Computed values

NiPt2Ag3Bi6 (space group R-3) was studied in DFT-r2SCAN, where its density equals 11.72 g/cm³, its average nearest-neighbor distance ⟨d<sub>NN</sub>⟩ equals 2.781 Å, its cell length a equals 7.628 Å, its unit cell dimension c equals 17.09 Å, its Pt–neighbour distance averaged over the 8 closest atoms equals 2.848 Å and its Ni–neighbour distance averaged over the 8 closest atoms equals 2.764 Å. Rh<sub>5</sub>Sb<sub>3</sub> (space group Cmmm) was studied in DFT-r2SCAN, where its density equals 11.13 g/cm³, its average nearest-neighbor distance ⟨d<sub>NN</sub>⟩ equals 2.671 Å, its cell length a equals 7.308 Å, its b lattice parameter equals 8.668 Å, its unit cell dimension c equals 4.144 Å and its mean first-shell distance ⟨R⟩ for the Sb site equals 2.852 Å. AlRuGa (space group Cmcm) was studied in DFT-r2SCAN, where its density equals 7.928 g/cm³, its average nearest-neighbor distance ⟨d<sub>NN</sub>⟩ equals 2.586 Å, its cell length a equals 4.451 Å, its b lattice parameter equals 8.329 Å, its unit cell dimension c equals 4.469 Å and its ⟨d⟩ from the Al site to its 14 NNs equals 2.802 Å. V<sub>3</sub>Al (space group Pm-3n) (-0.75% uniaxial strain along [110]) was studied in DFT-PBEsol, where its density equals 5.558 g/cm³, its average nearest-neighbor distance ⟨d<sub>NN</sub>⟩ equals 2.372 Å, its distance from vanadium to the closest atom in its first coordination shell equals 2.204 Å, its longest V bond length in the first coordination shell equals 3.011 Å and its strain averaged over the two transverse directions equals 0.471 %. Measurements on GaSbO4 (tetragonal, P42/mnm) find a density of 6.57 g/cm³ (powder, from lattice parameters, X-ray density). GaSbO<sub>4</sub> (gallium antimonate) (space group F-43m) was studied in DFT-r2SCAN, where its density equals 2.855 g/cm³, its average nearest-neighbor distance ⟨d<sub>NN</sub>⟩ equals 1.808 Å, its cell length a equals 8.408 Å and its ⟨d⟩ from the Sb site to its 4 NNs equals 1.840 Å. Ca<sub>3</sub>AlGa<sub>2</sub>Si<sub>2</sub>TaO<sub>14</sub> (space group C2) was studied in DFT-HSE06, where its density equals 4.408 g/cm³, its average nearest-neighbor distance ⟨d<sub>NN</sub>⟩ equals 1.806 Å, its cell length a equals 14.05 Å, its b lattice parameter equals 8.088 Å, its unit cell dimension c equals 4.957 Å and its β angle of the conventional unit cell equals 90.44 deg. Within DFT-r2SCAN, AlGaN<sub>2</sub> (space group P3m1) (1 + 1 superlattice) is found to have a density of 4.752 g/cm³, an average nearest-neighbor distance ⟨d<sub>NN</sub>⟩ of 1.906 Å, a cell length a of 3.143 Å, a unit cell dimension c of 5.093 Å, an Al–neighbour distance averaged over the 4 closest atoms of 1.901 Å and a Ga–neighbour distance averaged over the 4 closest atoms of 1.940 Å. Within DFT-r2SCAN, Li<sub>2</sub>GeSiS<sub>4</sub> (space group Fmm2) is found to have a density of 2.490 g/cm³, an average nearest-neighbor distance ⟨d<sub>NN</sub>⟩ of 2.238 Å, a cell length a of 7.059 Å, a b lattice parameter of 8.754 Å, a unit cell dimension c of 10.48 Å and a ⟨d⟩ from the Li site to its 4 NNs of 2.456 Å.